Computed values

At the rev-vdW-DF2 level, MoHCp2 adsorbed on Mo(321) (remark: some starts fell apart, so it may be short-lived) shows a shortest adsorbate-surface Mo-Mo bond length of 2.53 Å, a d_min(C–Mo), adsorbate C to surface Mo of 2.24 Å, a d_min(H–Mo), adsorbate H to surface Mo of 1.91 Å, a longest intra-adsorbate Mo-C bond length of 2.54 Å, a maximum C–C bond distance in the adsorbate of 1.54 Å and a r(C–H) within the adsorbate of 1.14 Å.